Calculated properties

Q: What does G0W0@ωB97X-D3(BJ)//ωB97X-D3(BJ) give for gaseous Co(iPr-amd) (name: (N,N'-diisopropylacetamidinato)cobalt) (remark: not checked against measurements)?
A: The IE of occupied level 25, numbered from the top with degenerate levels merged is 15.6 eV, the IE of occupied level 26, numbered from the top with degenerate levels merged is 16.4 eV, the IE of occupied level 27, numbered from the top with degenerate levels merged is 17.0 eV, the IE of occupied level 28, numbered from the top with degenerate levels merged is 18.4 eV, the IE of occupied level 29, numbered from the top with degenerate levels merged is 19.8 eV and the IE of occupied level 30, numbered from the top with degenerate levels merged is 22.0 eV.

Q: What does G0W0@ωB97X-D3(BJ)//ωB97X-D3(BJ) give for gaseous CuH(dmap) (name: (1-dimethylamino-2-propoxo)hydridocopper) (remark: not checked against measurements)?
A: The IE of occupied level 25, numbered from the top with degenerate levels merged is 14.8 eV, the IE of occupied level 26, numbered from the top with degenerate levels merged is 14.8 eV, the IE of occupied level 27, numbered from the top with degenerate levels merged is 14.8 eV, the IE of occupied level 28, numbered from the top with degenerate levels merged is 15.7 eV, the IE of occupied level 29, numbered from the top with degenerate levels merged is 15.7 eV and the IE of occupied level 30, numbered from the top with degenerate levels merged is 16.4 eV.

Q: What does G0W0@ωB97X-D3(BJ)//ωB97X-D3(BJ) give for gaseous GaMe(NiPr2) (name: (diisopropylamido)(methyl)gallium) (remark: not checked against measurements)?
A: The IE of occupied level 25, numbered from the top with degenerate levels merged is 27.3 eV.